Calculated properties

r²SCAN predicts that the (201) face of Ga₄Ge₂La in C2, #5 has a work function of 3.96 eV.
r²SCAN gives HfMgN₂ in I4₁/amd, #141 a density of 8.61 g/cm³, an energy above competing phases of -156 meV/atom and a cohesive energy of 6.13 eV/atom.
r²SCAN gives HfNTe in C2/m, #12 a shear modulus of 12 GPa and a Young's modulus of 32 GPa.
r²SCAN predicts that the (110) face of AgAl₇BiCu₁₅Ga₈Te₃₂ in P1, #1 has a surface energy of 0.33 J/m².
HSE06 predicts that AsOSmZn in P4/nmm, #129 (remark: 4f moments left out) has a magnetic moment of 0.00 μB per atom.
HSE06 gives K₂O₃Pb₂ in I2₁3, #199 a calculated least direct gap of 2.39 eV.
r²SCAN gives Ni₆Sb₂Zn₅ in R3̄m, #166 a formation energy of -0.21 eV per atom.
r²SCAN gives Sr3Ni3GeP2 in Cmc21 a formation energy of -0.85 eV per atom.
r²SCAN gives NiTaV in Cmcm, #63 a volume of 13.9 Å³ per atom.
r²SCAN gives LiCu2SbO4 in C2/c a density of 5.64 g/cm³, an energy above competing phases of 50 meV/atom and a cohesive energy of 4.19 eV/atom.
r²SCAN predicts that Be₆CuS₁₄TlZn₆ in R3, #146 has a shear modulus of 42 GPa and a Young's modulus of 108 GPa.
r²SCAN gives Ba₄ClF₁₂ISr₃ in P6̄, #174 a formation energy of -3.94 eV per atom.